{"compound": "SiGe3O8", "space_group": "C2", "method": "DFT (LDA)", "remark": "doubtful: it includes the strain energy of another functional's geometry", "formation energy [eV/atom]": -2.1}
{"compound": "Cr3 Hf4 N7", "space_group": "C2/m, #12", "method": "DFT-PBEsol", "computed band gap [eV]": 0.0}
{"compound": "Au3 Cu1 Sn4", "space_group": "P2/m, #10", "system": "-2.4% biaxial strain in the (010) plane", "method": "DFT-r2SCAN", "volume [Å³/atom]": 21}
{"compound": "Al1 Ga3 P3 Sb1", "space_group": "Amm2, #38", "method": "GFN1-xTB (tight binding)", "remark": "without LO-TO splitting", "highest zone-center phonon frequency [cm-1]": 406}
{"compound": "Ge1 N4 Si2", "space_group": "Pm, #6", "system": "at 1.5 GPa", "method": "DFT (LDA)", "computed smallest direct gap [eV]": 4.077}
{"compound": "Ta3SnO6", "space_group": "P63/mcm", "method": "MACE-MPA-0 (machine-learned potential)", "lowest optical phonon at the zone centre (negative if imaginary) [cm⁻¹]": -42.09}
{"compound": "Ba1 Ca1 O6 Ti2", "space_group": "P4/mmm, #123", "system": "+4.5% biaxial strain in the (001) plane", "method": "PET-MAD-S 1.6 (machine-learned potential)", "energy relative to the unstrained cell [meV/atom]": 49.28, "mean in-plane stress, positive in tension [GPa]": 13.32}
{"compound": "Ni2 Pt2 Ru1 Si4", "space_group": "P3m1, #156", "method": "RPBE", "volume [Å³/atom]": 15}
{"compound": "CsLiMoS4", "space_group": "F-43m", "method": "PET-MAD-S 1.6 (machine-learned potential)", "lowest optical phonon at the zone centre (negative if imaginary) [cm⁻¹]": -60.92}
{"compound": "orthorhombic LaScO3", "system": "+2% biaxial strain in the (001) plane, other dimensions held", "method": "DFT-PBE", "hole mass (harmonic mean over directions) [m_e]": 1.532}
{"compound": "Ag1 Br4 Cu3", "space_group": "P-43m, #215", "method": "DFT-HSE06", "computed smallest direct gap [eV]": 2.086}
{"compound": "As2 In3 N1", "space_group": "P3m1, #156", "method": "DFT-PBEsol", "density of states within about 0.2 eV of the Fermi level [states/eV per atom]": 0.133}
{"compound": "GeSiO4", "space_group": "Pc", "system": "+0.5% uniaxial strain along [010]", "method": "DFT-PBEsol", "volume [Å³/atom]": 15}
{"compound": "Ge1 Si1 Sn2", "space_group": "P-4m2, #115", "method": "r²SCAN+rVV10", "formation energy [eV/atom]": 0.1}
{"compound": "Hf1 N2 Zr1", "space_group": "P4/nmm, #129", "system": "-1.2% biaxial strain in the (110) plane", "method": "DFT-PBEsol", "lattice constant a [Å]": 3.184, "lattice constant c [Å]": 17.91, "density [g/cm³]": 10.89, "mean distance to the nearest neighbour [Å]": 2.219, "shortest distance from Zr to its first shell of neighbours [Å]": 2.232, "longest distance from Zr to its first shell of neighbours [Å]": 2.276}
{"compound": "B2 N1 P1", "space_group": "Amm2, #38", "method": "rVV10", "mean electron effective mass [m_e]": 0.48}
{"compound": "Al1 Ga1 In2 Se6", "space_group": "P1, #1", "method": "PBE0@PBE", "computed smallest direct gap [eV]": 2.379}
{"compound": "Mo1 S3 Te1 W1", "space_group": "P3m1, #156", "system": "+0.8% biaxial strain in the (0001) plane", "method": "PBE+D3(BJ)", "strain normal to the (0001) plane [%]": -0.288}
{"compound": "Al3 C3 Sc1", "space_group": "P63/mmc, #194", "method": "DFT-PBE", "remark": "doubtful: the gap is so narrow that the bands may be crossed or inverted", "computed smallest direct gap [eV]": 1.445}
{"compound": "Al2 As1 Sb1", "space_group": "R3m, #160", "system": "-1.6% biaxial strain in the (0001) plane", "method": "DFT-PBE", "computed band gap [eV]": 0.4}
{"compound": "Al1 Ga1 In1 O6 Sc1", "space_group": "R3, #146", "system": "-1% uniaxial strain along [0001]", "method": "CHGNet 0.3.0 (machine-learned potential)", "energy relative to the unstrained cell [meV/atom]": 0.573, "uniaxial stress, positive in tension [GPa]": -1.671}
{"compound": "Co1 Pt1 Ru1 Si6", "space_group": "P3m1, #156", "method": "DFT-PBE", "remark": "doubtful: it includes the strain energy of another functional's geometry", "formation energy [eV/atom]": -0.4}
{"compound": "Nb1 Si4 W1", "space_group": "Amm2, #38", "system": "+2.4% biaxial strain in the (010) plane", "method": "PET-OMAD-S (machine-learned potential)", "energy relative to the unstrained cell [meV/atom]": 15.24, "mean in-plane stress, positive in tension [GPa]": 6.957}
{"compound": "Au2 Cu1 In1 Sn4", "space_group": "Pmn21, #31", "system": "at 0.5 GPa", "method": "DFT-PBEsol", "volume [Å³/atom]": 23}